DFT (r2SCAN) predicts that C at the coincidence interface of Cu(111) with Ti-terminated TiN(111) (one solute atom per 0.66 nm², matched at 4:3 surface cells, rotated by 30°, TiN strained by -2.4% and -2.4%) (remark: not checked against measurements; an idealized interface, with no sites tried inside the TiN; the conductor would break within itself first) has an energy to move a solute from an interstitial site in bulk Cu to the Cu fracture surface (negative if bound) of -0.28 eV. DFT (r2SCAN) predicts that C at the coincidence-site interface formed by Cu(111) and wurtzite-type AlN(000-1) with N termination (one solute atom per 0.72 nm², matched at 13:9 surface cells, rotated by 13.9°, AlN strained by -2.2% and -2.2%) (remark: not checked against measurements; an idealized interface, with no sites tried inside the AlN; may not be fully relaxed; the conductor would break within itself first; the fracture surfaces are metastable) has an energy to move a solute from an interstitial site in bulk Cu to the Cu fracture surface (negative if bound) of -1.47 eV.